First-principles data

clean m-HfO$_2$($\bar{1}$11), adsorbed product of the step Zr(NMe2)4 → Zr(NMe2)3* + NMe2*, coverage 0.76 per nm² / r2SCAN on r2SCAN+rVV10 geometries (remark: the product may have lower forms) / adsorbate-induced VL shift vs. the surface before adsorption: -0.83 eV
the reaction NH2* + O* → NH* + OH* on Si-terminated HfSi(210) (axes b < c < a) / harmonic transition-state theory on rev-vdW-DF2 (remark: this method missed its lab check on barriers) / log10(k$_f$/s⁻¹) at 200 °C, per site at unit coverages: 0.4 / log10(k$_f$/s⁻¹) at 300 °C, per site at unit coverages: 2.5 / log10(k$_f$/s⁻¹) at 400 °C, per site at unit coverages: 4.1 / log10 of the backward rate constant in site⁻¹ s⁻¹ at 300 °C and unit coverages: 3.0
H$_2$O$_2$ adsorbed on CH$_2$CHCH$_2$-precovered Ir(111) with 2.9 CH$_2$CHCH$_2$ per nm², 1.03 nm² cell / rev-vdW-DF2 / net QTAIM charge on the adsorbate: -0.10 e / ΔΦ (after minus before adsorption): 0.58 eV / largest harmonic frequency of the adsorbed species: 3229 cm-1
tetragonal SrTiO$_3$, chromium-on-titanium substitution (CrTi), charge +1, spin 1/2, about C1 symmetry, nucleus: O with 1 Cr at 1.76 Å, 1 Ti at 2.26 Å and 3 Sr at 2.60 to 2.80 Å, 1.76 Å from the atom with the most spin / r2SCAN on HSE06 geometries (remark: some of the distortion may be the host's own) / ¹⁷O C$_Q$: -2.55 MHz / Voronoi spin population of the atom: -0.074 electrons